Calculated properties

HSEsol run on orthorhombic Nb8Fe (Fmmm), (001) surface plane, 13.6 Å film finished: calculated E_gap = 0.00 eV
HSE06 hybrid DFT run on tetragonal Ti4CuGa5 (P4/m), (110) surface plane, 13.1 Å film finished: calculated E_gap = 0.00 eV
HSE06 hybrid DFT run on hexagonal SrGaSi (P-6m2), (11-20) surface plane, 10.4 Å film finished: calculated E_gap = 0.00 eV
MS2 run on hexagonal Ca3AuIn3Si2 (P-62m) finished: calculated E_gap = 0.00 eV